Formula & Space group & System & Functional & Remark & Result \\
\hline
hydroxylated m-ZrO$_2$($\bar{1}$11) with 4.5 bridging OH/nm² & - & bis(cyclopentadienyl)dihydridomolybdenum adsorbed, 1.33 nm² cell & HSE06-D3(BJ)//r²SCAN+rVV10 & not checked against measurements; includes a rearrangement of the surface & adsorption energy for molecular (undissociated) adsorption, negative if favorable -1.21 eV \\
4H-SiC & P63mc & interstitial C, in its lowest form at each charge & r²SCAN & not checked against measurements & charge-state +2 relaxation volume, Fermi level pinned to the valence band edge 11.4 Å^3; charge-state +2 relaxation volume, Fermi level pinned to the conduction band edge 12.1 Å^3; rate of change of the formation energy with equibiaxial tensile strain in (001), charge +2, Fermi level at the top of the valence band -380 meV/%; lowest slope of formation energy vs. tensile strain among defect orientations, uniaxial stress along [100], charge +2, Fermi level at the valence band maximum -177 meV/%; maximum strain derivative of the defect formation energy over orientations, uniaxial tension along [100], charge state +2, Fermi level at the VBM -103 meV/% \\
melt-quenched amorphous InGaZnO$_4$ (quench rate 270 K/ps) & - & Zn atom (bonded to 4 O; 3.45 Å from the defect) at an O vacancy (charge 0; the missing O was bonded to 1 In, 1 Ga and 1 Zn; nearest metals Ga at 1.6 Å, In at 2.4 Å, Zn at 2.5 Å, Zn at 2.8 Å and In at 3.0 Å) & HSE06 on r²SCAN geometries & such values missed their lab check; a learned potential made the glass; it may ionize in a larger cell; the sign means little, as η is near 1 & C_Q(⁶⁷Zn) -27.0 MHz \\
aqueous complexation of [Al(H$_2$O)$_6$]³⁺ with the dianion C$_4$H$_2$O$_4$²⁻ yielding [Al(C$_4$H$_2$O$_4$)(H$_2$O)$_4$]⁺ plus 2 H$_2$O & - & ligand, in any protonation state: maleate & r²SCAN-D4/SMD//B3LYP-D4 with no outer waters & the same calculation in ωB97M-V/SMD missed its lab check; the method's mean absolute error on like measurements is 8.8 log units & log10 of the association constant at 25 °C 21.1 \\
gas-phase ion-pair formation e⁻ + AlH3(thf) → AlH2(thf)⁺ + H⁻ + e⁻ & - & thf: tetrahydrofuran & r²SCAN-D4//ωB97X-D3(BJ) & not checked against measurements & reaction threshold energy from thermochemistry at 0 K 8.00 eV \\
a-HfO$_2$ slab with 6.7 surface OH per nm² & - & reaction O-H* + SiH3Me → O-SiH2Me* + H2 (SiH3Me = methylsilane), 1.19 nm² cell, gas at 10 Pa & transition-state theory on ωB97M-V//r²SCAN+rVV10 & not checked against measurements; one patch of a glass that a learned potential made; other bonds change too & log10[k$_{des}$(product) (s⁻¹)] at 250 °C 12.9 \\
O vacancy near the interface of amorphous Al$_2$O$_3$ on the (001) surface of bixbyite In$_2$O$_3$ & - & 0.0 Å into the bixbyite In2O3 from interface 1, at a site bonded to 1 Al + 2 In & r²SCAN & one site in one model; not converged with the cell's size; the same calculation in HSE06 missed its lab check & effective Hubbard correlation energy U of the defect at charge +1 -0.55 eV \\
gaseous ZrPhCl3 & - & name: trichloro(phenyl)zirconium & ωB97M-V//ωB97X-D3(BJ) & - & weight of C-centered 2p orbitals in the vertical-ionization hole orbital 93 %; root-mean-square (RMS) radius of the orbital from which the electron is removed in vertical ionization 2.0 Å \\
aqueous-phase reaction of Ga(OH)$_2$(NHGa(OH)$_2$(H$_2$O))(H$_2$O) with NH$_2$OH to give Ga(OH)$_2$(ONH$_2$)(H$_2$O) and Ga(OH)$_2$(NH$_2$)(H$_2$O) & - & undissociated molecules at 1 mol/L in pure water, no explicit solvent & DLPNO-CCSD(T)/CBS//B3LYP-D4 plus ωB97M-V/SMD solvation & checked against only a few measurements & ΔG at 25 °C -36.1 kJ/mol \\
the gas-phase reaction Ti(NMe2)2(OH)2 → Ti(NMe2)2(OH) + OH & - & - & r²SCAN-D4//PBE0-D3(BJ) & not checked against measurements & BDE_298 475.9 kJ/mol \\
Ti(N(CH3)2)2(HCl)(NH2)Cl adsorbed on N/Ti-terminated TiN(100) & - & - & r²SCAN+rVV10//rev-vdW-DF2 & the same calculation in rev-vdW-DF2 missed its lab check & E$_{form}$ (ref. Ti(s), CH$_4$(g), NH$_3$(g), HCl(g), H$_2$(g)) -3.12 eV \\
CH$_3$CH$_2$CH$_2$ adsorbed on the Ru (10$\bar{1}$1) facet & - & - & rev-vdW-DF2 & - & shortest interfacial C–Ru bond, adsorbate C to surface Ru 2.26 Å; shortest interfacial H–Ru bond, adsorbate H to surface Ru 1.93 Å; maximum C-H bond length within the adsorbate 1.17 Å; maximum C–C bond distance in the adsorbate 1.53 Å \\
a Si dangling bond (backed by three C) near the interface of SiO2 on the polar faces of 4H-SiC & - & 0.8 Å into the 4H-SiC from interface 1, the Si face, (0001), of 4H-SiC against SiO2, total charge 0, reaction: Si• + H2O → Si-OH + H & HSE & one path at one site in one model; the released atom ends up bonded, not free; not checked against measurements & activation barrier in the forward direction 1.23 eV; barrier height for the reverse reaction 2.65 eV; ΔE = E$_{final}$ − E$_{initial}$ -1.42 eV \\
gas-phase reaction Ga(NMe2)2(OH) → Ga(NMe2)2 + OH & - & - & a collision-limit estimate on r²SCAN-D4//PBE0-D3(BJ) & not checked against measurements & log10 of the upper-bound first-order rate constant (s⁻¹) in the high-pressure limit at 200 °C -27.9; log10 of the upper-bound first-order rate constant (s⁻¹) in the high-pressure limit at 300 °C -19.9; log10 of the upper-bound first-order rate constant (s⁻¹) in the high-pressure limit at 400 °C -14.3 \\
wz-AlN:Zn,Ge with 25% Zn and 25% Ge as percentages of all cation sites & - & stress-free, one quasi-random Al24Zn12Ge12N48 cell & r²SCAN & the same calculation in r2SCAN+rVV10 missed its lab check & k$_t$^2 2.3 % \\
gaseous MoSF3⁻ & - & triplet, anion of: trifluorosulfidomolybdenum & ωB97X-D3(BJ) & - & energy of zero-point vibrations 0.184 eV; lowest harmonic vibrational wavenumber 74 cm^-1; max. harmonic vib. freq. 608 cm^-1 \\
gas-phase dissociation SiMe3(NHMe)⁺ → SiMe2(NHMe)⁺ + CH3 & - & - & ωB97M-V//ωB97X-D3(BJ) & not checked against measurements & dissociation energy at 0 K 1.33 eV \\
amorphous In-Ga-Zn oxide (In:Ga:Zn = 10:1:1) & - & In atom (neighbours O at 2.04, 2.17, 2.26, 2.28 and 2.29 Å; nearest metal In at 2.99 Å; 2.83 Å from the defect) at an O vacancy holding one H (charge 0; as H on metal; the missing O was bonded to 4 In; nearest metals In at 1.9 Å, In at 2.3 Å, Zn at 2.6 Å, In at 2.8 Å and In at 2.9 Å) & HSE06 on r²SCAN geometries & a learned potential made the glass; it may ionize in a larger cell; this form is never the stable one in HSE06 & atomic s spin population ρ$_s$ in the PAW sphere 0.053 electrons; p contribution to the atom's net spin in its projector augmented-wave (PAW) sphere 0.036 electrons; d spin density integrated over the atom's PAW sphere 0.012 electrons \\
substitutional As atom in the top layer of W(110) & - & - & rev-vdW-DF2 & this method missed its lab check on pure metals & energy change on replacing one tungsten atom with arsenic drawn from gaseous AsH$_3$ less 3/2 H$_2$, the removed atom going to solid tungsten -2.05 eV; impurity segregation energy, E(this site) − E(same site type 4.4 Å deep) -2.84 eV \\
a-Si$_3$N$_4$ surface at coverages of 4.3 nm⁻² for NH$_2$ and 4.3 nm⁻² for NH & - & F atom (bonded to Si of the surface; accepting an H bond from F) of reacted NF3 (split into N2 (with N from the slab, with no bond to the surface), 2 × F (on Si) and HF (with H from the slab, with no bond to the surface)), coverage 0.86 per nm² & r²SCAN ΔSCF on r²SCAN+rVV10 geometries & not checked against measurements; one small patch, and a learned potential made the glass; the surface is metastable, as it has a lower form; other products may be lower & F 1s core-electron binding energy shift (ΔCEBE) relative to F bound to N in an isolated NF$_3$ molecule -5.69 eV; initial-state term of ΔE$_B$(F 1s) relative to F attached to N in NF$_3$ gas -4.15 eV; F 1s core-level shift minus its initial-state part, relative to F bonded to N in gas-phase NF$_3$ -1.54 eV \\
isolated neutral H–Na diatomic system & - & lowest electronic state found, relative to the separate atoms & scalar-relativistic r²SCAN & not checked against measurements & pair potential V(r) at r = 0.6 Å 21.10 eV; pair potential V(r) at r = 0.7 Å 14.33 eV; pair potential V(r) at r = 0.8 Å 9.870 eV; pair potential V(r) at r = 0.9 Å 6.601 eV; pair potential V(r) at r = 1 Å 4.125 eV; pair potential V(r) at r = 1.1 Å 2.263 eV \\
the gas-phase dissociative electron attachment e⁻ + C4F10 → C2F5⁻ + C2F5 & - & parent molecule: decafluorobutane & ωB97M-V//ωB97X-D3(BJ) & not checked against measurements & reaction threshold energy from thermochemistry at 0 K 1.83 eV \\
gaseous C2H2 & - & name: acetylene & r²SCAN-D4//ωB97X-D3(BJ) & this method's mean absolute error is over its lab check's limit & first vertical ionization energy 11.26 eV \\
Al$_2$O$_3$ on (0001)-oriented GaN & - & N atom (bonded to 3 Ga at 1.91 to 2.00 Å and 1 Al at 1.92 Å; 2.4 Å from the defect's centre; 0.7 Å into the GaN from the interface at the N face (000-1) of GaN) at interstitial H (charge -1; 2.2 Å into the GaN from the interface at the N face (000-1) of GaN) in a stack & r²SCAN ΔSCF on HSE06 geometries & atoms' shifts narrowly missed their lab check; one small model of the interface; the glass has partly ordered & defect-induced shift in the N 1s binding energy of the same atom -0.84 eV \\